TiAlTa2C4 (P2/m), neutral Ti-on-Al antisite, 32-atom cell, from the pure elements
functional: GGA-PBEsol
remark: doubtful
formation enthalpy: -2.83 eV

MnSbTe (P3m1, #156), 2D form, number of layers: 1
functional: DFT-LDA
remark: doubtful: it includes the strain energy of another functional's geometry
E_form: 0.25 eV/atom

Co7Pd (P-6m2, #187)
functional: r2SCAN+rVV10
density of states within about 0.4 eV of the Fermi energy: 0.775 states/eV per atom
spin polarization near EF: -68.13 %
largest atomic spin magnetic moment: 1.967 μB

Ni3Cu (R-3m, #166), (11-20) surface plane, t_film = 4.9 Å
functional: GGA-PBEsol
density of states within about 0.2 eV of the Fermi energy: 1.735 states/eV per atom
spin polarization near EF: -79.32 %
largest atomic spin magnetic moment: 0.744 μB